Computed values

At the optB88-vdW level, W2Mo2Se5Te3 (P3m1) shows a hole effective mass mh* harmonically averaged over directions of 1.206 mₑ.
At the DFT-r2SCAN level, ZnCd5Se2Te4 (P3m1) shows a softest optical mode frequency at q = 0 (negative if unstable) of 19.81 cm-1, a mean κ_lat (T = 300 K) of 3.834 W/(m K), a phonon thermal conductivity κph in the plane normal to c at room temperature of 4.193 W/(m K) and an average lattice thermal conductivity of the isotopically pure crystal at room temperature of 3.889 W/(m K).
At the DFT-HSE06 level, Co₃Si (Fm-3m) shows a softest optical mode frequency at q = 0 (negative if unstable) of 190.6 cm-1.
At the DFT-r2SCAN level, GeSi₃ (Cmcm) shows a volume of 20.7 Å3/atom.